Simulation summary

orthorhombic Zr₃SiO (space group Cmcm, #63) | TM | electronic DOS in a window of about ±0.4 eV centered on the Fermi energy 0.432 states/eV per atom
orthorhombic Ta₅Au (space group Cmmm, #65) | MS-PBEl | electronic DOS in a window of about ±0.4 eV centered on the Fermi energy 0.898 states/eV per atom